First-principles data

formula	symmetry	case	method	remark	magnetic moment of V at the site nearest the fault plane [μB]	μ(V) far from the fault [μB]
cubic Cu	#225	V substituting for Cu at the unstable stacking fault for 1/6[11-2] slip on (111)	r2SCAN	-	2.07	2.01
cubic Au	#225	Au-site V at the (111) ISF	r2SCAN	an electronic state is unsure	2.52	2.53